Computed values

compound	symmetry	case	functional	net spin on the atom (in its Voronoi cell) [electrons]
3C-SiC	F-43m	Si on C's site, 3C polytype, charge +1, spin 1/2, about Cs symmetry, nucleus: C with 4 Si at 1.85 to 1.90 Å, 3.18 Å from the atom with the most spin	r²SCAN on HSE06 geometries	0.057